DFT results

## SnBr2 (Pnma)
rev-vdW-DF2 results
remark: doubtful
mh* (harmonic average over directions): 0.857 m₀

## C7H6N4Te3 (P-1, no. 2)
rVV10 results
remark: doubtful: two programs disagree under rVV10
mh* (harmonic average over directions): 1.394 m₀

## LiScO2 (R-3m, no. 166)
PBEsol+U results
mh* (harmonic average over directions): 1.129 m₀

## ordered In0.75Ga0.25Te, two-dimensional crystal, uniaxially strained by +0.75% along a shortest lattice vector
LDA results
mh* (harmonic average over directions): 2.828 m₀

## SnHg3S4 (P-43m, no. 215), +2% equibiaxial strain in (001)
r²SCAN+SOC results
remark: doubtful
mh* (harmonic average over directions): 1.096 m₀

## RhPS (Pmn21, no. 31)
PBEsol results
mh* (harmonic average over directions): 0.428 m₀
shear modulus (VRH average): 96.51 GPa
modulus of elasticity (Hill average): 245.4 GPa
ν_VRH: 0.271
speed of sound (longitudinal, polycrystalline): 7.129 km s⁻¹

## Ba6MoWO12 (R-3, no. 148), +2% equibiaxial strain in (10-10)
TASK results
remark: doubtful
mh* (harmonic average over directions): 4.803 m₀

## KIrS2 (P-3m1)
PBEsol results
mh* (harmonic average over directions): 0.908 m₀
shear modulus (VRH average): 41.58 GPa
modulus of elasticity (Hill average): 105.9 GPa
C11: 165.9 GPa
C12: 59.32 GPa

## Tl2NbO3F (I4mm, no. 107), uniaxial strain ε = -1.5% along [100]
r²SCAN results
remark: doubtful
mh* (harmonic average over directions): 1.672 m₀

## n-decane (C10H22), 1.5 GPa
r²SCAN+D3(BJ) results
remark: doubtful
mh* (harmonic average over directions): 2.072 m₀

## Hf2ZrTiO8 (P-42m, no. 111)
PBEsol results
remark: doubtful
mh* (harmonic average over directions): 2.264 m₀

## C2H4N2Se2 (P21/c)
r²SCAN results
remark: doubtful
mh* (harmonic average over directions): 1.322 m₀